Calculated properties

Task: estimate the PBE result for Ga5P2As2Sb (No. 160) (biaxially strained by +1.5% in the (0001) plane).
Answer: energy relative to the unstrained cell 4.253 meV/atom and mean in-plane stress, positive in tension 1.989 GPa

Task: estimate the EAM (force field) result for fluorite-type Al2Cu (biaxially strained by -1.5% in the (001) plane).
Answer: energy relative to the unstrained cell 6.682 meV/atom and mean in-plane stress, positive in tension -4.644 GPa